Computed values

formula & symmetry & case & functional & volume per atom [Å³/atom] \\
\hline
CePtSi & I41md & at 1.5 GPa & SevenNet-0 (machine-learned potential) & 21 \\
Pt$_{2}$PdFe$_{9}$ & P4/mmm & -1% uniaxial strain along [001] & PET-OMat-S (machine-learned potential) & 13 \\
Nb$_{4}$Se$_{3}$S$_{5}$ & Cm & Cm order with 50% unlike pairs & rVV10 & 21 \\
Pb$_{3}$STe$_{2}$ & Immm & +3% biaxial strain in the (010) plane & PET-OMat-S (machine-learned potential) & 34 \\